Calculated properties

Crystal  System  Method  Remark  Result
a-Al2SiO5  one He atom, at one supercell's bottleneck, ringed by 3 Al, 2 Si and 5 O atoms and centred 1.78 Å from the nearest atom of the empty host, with a closest He–O contact of 2.06 Å  r²SCAN on r²SCAN+rVV10 geometries  not checked against measurements; a learned potential made the glass; counted from a lower form of the glass  barrier to diffusion (highest point of the easiest path through the glass, relative to the lowest site) 1.01 eV
amorphous sp² network of BN  one Ar atom, one amorphous cell, at its B9N9 ring bottleneck, nearest atom 2.13 Å from the center in the gas-free matrix, minimum penetrant–matrix distance Ar–N 2.53 Å  r²SCAN on r²SCAN+rVV10 geometries  not checked against measurements; the glass is a bond-switching model; bonds of the glass change; counted from a lower form of the glass  barrier to diffusion (highest point of the easiest path through the glass, relative to the lowest site) 1.76 eV
a-SiCN:H with 21 at.% H (modeled as Si46N32C26H28)  one N2 molecule  r²SCAN+rVV10  not checked against measurements; the glass is a bond-switching model; for the intact gas, which may also react with the glass; may be too low, as a cell with no path isn't counted; in some cells the gas only turns or shifts at the saddle, or the gas is partly an ion, which semilocal DFT favours, or counted from a lower form of the glass, or the top is approximate, as no saddle converged  barrier to diffusion (highest point of the easiest path through the glass, relative to the lowest site, median over 4 cells) 2.08 eV; barrier to diffusion with zero-point energy (highest point of the easiest path through the glass, relative to the lowest site, median over 4 cells) 2.11 eV
a-HfAl2O5  one H2O molecule, one amorphous cell, at the diffusion path's bottleneck, nearest atom 1.73 Å from its center in the gas-free matrix, minimum penetrant–matrix distance H–O 1.30 Å  r²SCAN on r²SCAN+rVV10 geometries  not checked against measurements; a learned potential made the glass; for the intact gas, which may also react with the glass; counted from a lower form of the glass  barrier to diffusion (highest point of the easiest path through the glass, relative to the lowest site) 2.09 eV